Calculated properties

r²SCAN+rVV10 predicts that initially bare α-Al$_2$O$_3$(0001) with 2.9 × 10¹⁴ O atoms/cm² each replaced by 2 Cl (1.37 nm² cell) (remark: a rebuilt layer, which a real surface needn't reach; from a provisional projection) has a mean Cl-Al ICOHP for added Cl bonded to 1 Al of -7.91 eV and an ICOBI-derived mean bond order of Cl–Al bonds formed by added Cl having 1 Al in the first coordination shell of 0.95.
LAK on r²SCAN geometries gives an In atom (with a share of the trapped electrons; neighbours O at 2.13 and 2.21 Å; nearest metal Ga at 3.15 Å; 2.82 Å from the defect) at interstitial H (charge -1; as a hydroxyl; nearest metals Ga at 2.4 Å, In at 2.7 Å, In at 2.8 Å, Ga at 3.0 Å and Ga at 3.1 Å) in amorphous ternary oxide containing indium and gallium in a mole ratio of 1 to 1 (remark: such values missed their lab check, which had only other elements; a learned potential made the glass; it may ionize in a larger cell; metals trap two of the electrons, and in HSE06 such forms are almost never as stable as charge +1) a quadrupole coupling constant C_Q of ¹¹⁵In of 361 MHz and an EFG tensor asymmetry of 0.69.
harmonic transition-state theory on rev-vdW-DF2 predicts that the RuCl4* → RuCl3* + Cl* step on CsCl-type RuSi(110) with Ru/Si termination and a N(CH3)2 precoverage of 4.1 nm⁻² (surface cell area 0.97 nm²) (remark: this method missed its lab check on clean surfaces' barriers; the saddle has no imaginary mode on a rigid slab; the surface itself rearranges; the layer rearranges into a higher form than its reference, and a lower one may exist; any barrier to entering the layer is left out; may be too fast, as any rise to the separated fragments isn't counted) has a log10(s$_r$) at 300 °C, with s$_r$ the reactive sticking coefficient without blocking by the layer of 0.0.
r²SCAN+rVV10 predicts that the reaction Mg-O-H* + GaMe3 → Mg-O-GaMe2* + CH4 (next cycle's ligand exchange; following O-H* + MgCp2 → O-Mg(C5H5)* + CpH and then O-Mg(C5H5)* + H2O → O-Mg(OH)* + CpH; the grafted Mg is bonded to two O and one OH of the surface) on α-cristobalite SiO$_2$(101) surface with 4.9 single silanol groups/nm² (1.63 nm² cell) (remark: the starting surface has a lower form) has an E$_{HOMO}$ − E$_{vac}$ of the slab after the reaction step with any gaseous product removed of -6.34 eV, a lowest unoccupied energy level of the product slab with respect to vacuum, without any gaseous by-product of -1.58 eV and a net change over the step in the simulation cell's out-of-plane dipole (positive outwards, initial surface to final surface, any gas-phase product removed) of 0.03 e Å.
BEEF-vdW on rev-vdW-DF2 geometries gives an ordered monolayer of the phosphonic acid C12H27O3P (R-PO(OH)2 → RPO3H* + ½ H2, R = dodecyl) on bare WC(0001), ending in W (3.9 molecules per nm², 2 per cell) (remark: not checked against measurements) an average reaction energy per adsorbate (uncoated surface and gas as reference, negative = favourable) of -3.01 eV and a work function of the unfunctionalized surface of 5.11 eV.
HSE06-D3(BJ)//r²SCAN+rVV10 gives the etch step (*Ge)(*GeH)GeF2 + HCl(g) → (*GeH)GeClF2 + *GeH (HCl breaking the Ge-Ge back bond; once the site has reacted with 1 HF) on hydrogen-terminated germanium (110) with one Ge-H bond per top-layer atom (1.36 nm² cell) (remark: its k-points omit Γ, so the gap may be too wide) a calculated electronic band gap of the thin slab prior to the step, with surface states included of 2.41 eV, a HOMO level of the slab before the etch step (E$_{vac}$ = 0) of -5.42 eV, a vacuum-aligned LUMO level of the starting slab of -3.01 eV, a calculated gap between the highest occupied and lowest unoccupied levels of the thin slab at the TS, including surface states of 1.31 eV and a calculated energy gap E$_g$ of the thin slab with its surface states after reaction, before product desorption of 2.39 eV.
r²SCAN+rVV10 on rescaled rev-vdW-DF2 geometries predicts that one sulfur atom incorporated on the zirconium sublattice of ZrSi$_2$ at 4.6 Å below the silicon-terminated (021) face (axes c < a < b, S relaxes off the site) (remark: the same calculation in rev-vdW-DF2 missed its lab check on pure metals) has a substitution energy ΔE$_{sub}$ (S reservoir: H$_2$S gas minus H$_2$, Zr reservoir: solid Zr) of 4.36 eV.
r²SCAN+rVV10//rev-vdW-DF2 predicts that the reaction Rh(acac)3(g) + 69/2 O3(g) → Rh(s) + 15 CO2(g) + 69/2 O2(g) + 21/2 H2O(g) (acac: acetylacetonate) (remark: this method missed its lab check, putting depositions too far uphill) has a ΔE$_{rxn}$ (electronic) of -131.74 eV, a free energy of reaction, ΔG$_r$, at 200 °C and a partial pressure of 1 bar for each gas of -148.32 eV, a free energy of reaction, ΔG$_r$, at 300 °C and a partial pressure of 1 bar for each gas of -151.86 eV and a free energy of reaction, ΔG$_r$, at 400 °C and a partial pressure of 1 bar for each gas of -155.31 eV.
r²SCAN+rVV10//rev-vdW-DF2 gives SiH$_2$I adsorbed on Si-terminated Mo$_3$Si(110) precovered with 8.9 Cl per nm² (1.35 nm² cell) (remark: the same calculation in rev-vdW-DF2 missed its lab check on clean surfaces; the layer rearranges into a higher form than its reference, and a lower one may exist; an adsorbed state may be short-lived) a coverage-induced change in adsorption energy from the clean surface (positive if weaker) of 1.73 eV.
PBEsol on HSE06 geometries gives interstitial H (charge +1; 4.5 Å into the 4H-SiC from the interface at the Si face (0001) of 4H-SiC; nearest its centre are H at 0.0 Å, C at 1.1 Å and Si at 1.8 Å) in a stack of polar-face SiO$_2$/4H-SiC interface model 3 (remark: atoms' shifts narrowly missed their lab check; one small model of the interface) an initial-state shift in the 2p binding energy of one silicon atom caused by the defect centered 2.5 Å away of 0.48 eV, an initial-state shift in the 1s binding energy of one carbon atom caused by the defect centered 2.5 Å away of 0.47 eV, an initial-state shift in the 1s binding energy of one carbon atom caused by the defect centered 2.6 Å away of 0.55 eV, an initial-state shift in the 2p binding energy of one silicon atom caused by the defect centered 2.8 Å away of 0.43 eV, an initial-state shift in the 2p binding energy of one silicon atom caused by the defect centered 2.9 Å away of 0.42 eV and an initial-state shift in the 2p binding energy of one silicon atom caused by the defect centered 3.0 Å away of 0.96 eV.
ωB97M-V/SMD//B3LYP-D4 gives the NbO(OH)2-NHNbO(OH)2 + H3PO4 reaction in water (Nb–N cleavage, cluster model of an oxidized Nb nitride surface) (3 additional explicit water molecules, 1 M etchant, pathway in which the metal first binds the incoming group) (remark: this method missed its lab check; includes the metal's uptake of water; the metal may hold too few waters; forms with a further bridge, which can be much lower, were left out) an E$_{el}$(product complex) − E$_{el}$(separated reactants) of -245.9 kJ mol⁻¹.
LAK on r²SCAN geometries predicts that an In atom (bonded to 6 O; 3.97 Å from the defect) at an O vacancy (charge +2; the missing O was bonded to 2 In and 1 Zn; nearest metals Zn at 2.4 Å, Zn at 2.6 Å, In at 2.7 Å, In at 3.0 Å and In at 3.1 Å) in amorphous InGaZnO_x (In/Ga/Zn molar ratio 2/1/3) (remark: such values missed their lab check, which had only other elements; a learned potential made the glass) has a quadrupole coupling constant C_Q of ¹¹⁵In of 189 MHz.
rev-vdW-DF2 predicts that CoCp(CO)2 adsorbed on Si-terminated CoSi2(111) precovered with 2.0 (Cp) per nm² (1.49 nm² cell) (remark: this method missed its lab check on clean surfaces; the search may have missed a lower arrangement of the layer) has an adsorption energy E$_{ads}$ (negative = bound) of -1.21 eV and a coverage-induced change in adsorption energy from the clean surface (positive if weaker) of 0.11 eV.
HSE06 on r²SCAN geometries gives a Ga atom (with a share of the trapped electrons; neighbours O at 1.84, 1.92 and 1.98 Å; nearest metal Ga at 2.40 Å; 1.66 Å from the defect) at an O vacancy holding one H (charge -1; as H on metal; the missing O was bonded to 3 Ga; nearest metals Ga at 1.6 Å, Ga at 1.7 Å, Ga at 2.1 Å, Ga at 3.2 Å and Ga at 3.6 Å) in amorphous Ga-Zn oxide (Ga:Zn = 5:1) (remark: such values missed their lab check; a learned potential made the glass; metals trap two of the electrons) a nuclear quadrupole coupling constant C_Q of ⁷¹Ga of -28.9 MHz and an EFG tensor asymmetry of 0.63.
HSEsol gives Hf on Al's site next to a vacancy of La in rhombohedral LaAlO3 [R-3c] (in its lowest form at each charge) (remark: rough, as the host's stress is far from linear; not checked against measurements) a shift per unit pressure of the (-1/-2) defect level measured from the valence band edge, E$_T$ − E$_V$ of -2 meV/GPa and a d(E$_C$ − E$_T$)/dp, -1/-2 level of -9 meV/GPa.
r2SCAN predicts that an O atom (bonded to 2 In and 2 Zn; 2.94 Å from the defect) at interstitial H (charge -1; as H on metal; nearest metals Ga at 1.6 Å, In at 2.3 Å, Zn at 2.7 Å, In at 2.8 Å and In at 3.3 Å) in amorphous In-Ga-Zn oxide (In:Ga:Zn = 3:2:1) (remark: not checked against measurements; a learned potential made the glass; usually not the lowest form at this charge; without the cell's charged background, about 0.2 eV higher per unit of positive charge; with the core hole its sign may differ) has an initial-state O 1s binding energy relative to the average for oxygen in the defect-free film of -0.04 eV and an initial-state O 1s core-level binding energy shift relative to the same atom in the defect-free structure of 0.08 eV.
transition-state theory with Eckart tunneling on r²SCAN-D4//ωB97X-D3(BJ) predicts that the gas-phase protolysis Co(EtCp)2 + N2H4 → Co(NH2NH)(EtCp) + EtCpH (EtCpH: 1-ethylcyclopentadiene) (remark: the same calculation in ωB97M-V missed its lab check on rates) has a log10 rate constant (cm3 molecule-1 s-1, 100 °C, high-P limit) of -28.2, a log10 rate constant (cm3 molecule-1 s-1, 200 °C, high-P limit) of -25.3, a log10 rate constant (cm3 molecule-1 s-1, 300 °C, high-P limit) of -23.5 and a log10 rate constant (cm3 molecule-1 s-1, 400 °C, high-P limit) of -22.1.
rev-vdW-DF2//r²SCAN+rVV10 gives the reaction GaCl3(g) → GaCl2* + Cl* (dissociative adsorption; GaCl2 goes to the As atom and Cl to the In atom) at a threefold atom at the trench's edge and the dimer atom that it bears (bare In and bare As) on clean (001) surface of InAs in the β2(2×4) structure (2.96 nm² cell) (remark: not checked against measurements) an energy of adsorption before reaction, with negative values for bound states of -1.49 eV and an E$_{rxn}$ (product vs. separated reactants) of -0.91 eV.
optB86b-vdW on r²SCAN geometries predicts that vacancy-mediated migration of Pd in Ni$_2$Al$_3$ [P$\bar{3}$m1, No. 164] (on Ni's site, paired with a vacancy of Ni) (remark: the same calculation in r2SCAN missed its lab check; the whole cell distorts, so it may depend on the cell's size) has an activation energy of diffusion at a fixed vacancy concentration of 2.37 eV.
a collision-limit estimate on PBE0-D3(BJ) predicts that the gas-phase reaction Cr(Me-amd)3 → Cr(Me-amd)2 + Me-amd (Me-amd: N,N'-dimethylacetamidinato) (remark: not checked against measurements) has an upper-bound log10 k(p→∞) at 200 °C, with k in s⁻¹ of -9.0, an upper-bound log10 k(p→∞) at 300 °C, with k in s⁻¹ of -3.9 and an upper-bound log10 k(p→∞) at 400 °C, with k in s⁻¹ of -0.4.
binary-encounter-Bethe (BEB) theory on G0W0 levels//ωB97X-D3(BJ) gives gaseous Te(NH2) (name: amidotellurium) (remark: this method missed its lab check) a peak electron-impact total ionization cross section (TICS) of 8.70 Å².
transition-state theory on RPBE with r²SCAN+rVV10's prefactor predicts that a single Rh adatom at a close-packed step of Pt(100) (remark: the same calculation in r2SCAN+rVV10 missed its lab check on barriers; functionals disagree on its spin; the prefactor is assumed, and may be tenfold off) has a per-path rate constant for interlayer exchange down the step at 25 °C of 0.49 s⁻¹, a per-path rate constant for interlayer exchange down the step at 100 °C of 180 s⁻¹, a per-path rate constant for interlayer exchange down the step at 250 °C of 160000 s⁻¹ and a per-path rate constant for interlayer exchange down the step at 400 °C of 6.6e+06 s⁻¹.
r²SCAN on HSE06 geometries gives Y substituting for Sn in tetragonal rutile SnO$_2$ (charge 0, spin 1/2, about Cs symmetry, nucleus: O with 3 Sn at 2.06 to 2.10 Å, 2.84 Å from the atom with the most spin, mean of 2 alike) a ¹⁷O quadrupole coupling constant of 5.72 MHz and a net spin within the atom's Voronoi cell of 0.040 electrons.
r²SCAN+rVV10 predicts that a C atom (bonded to H and 2 C, and to La of the surface) of intact adsorbed hexafluoroacetylacetone (enol) on clean h-La$_2$O$_3$(0001) surface (coverage 0.83 per nm²) has a C–H bond length of 1.08 Å, a min. C-C bond distance of 1.36 Å, an upper end of the C–C bond-length range of 1.51 Å, a bond length between adsorbate C and surface La of 2.94 Å and a vertical position with respect to the top non-H surface atom prior to adsorption of 2.1 Å.